Simulation summary

We ran PW91 on cubic Laves phase ZrW2 (remark: without LO-TO splitting) and found that its top zone-centre optical mode is 253 cm⁻¹.
When AgSbF2Br2 in No. 99 is calculated with DFT (LDA) (remark: doubtful: it relaxed to a cell whose proportions differ from the given one's by over 8%), the N(E) within ~0.2 eV of EF is 0.095 states/eV per atom.
We ran DFT-PBEsol on CdMgZn2Se4 (cadmium magnesium zinc selenide) in No. 111 (ε_biax = +2.4% in the (110) plane, all other strains zero) and found that its calculated band gap is 0.89 eV.
We ran rev-vdW-DF2 on AlBAs2 in Cmm2 and found that its N(E) within ~0.2 eV of EF is 0.087 states/eV per atom.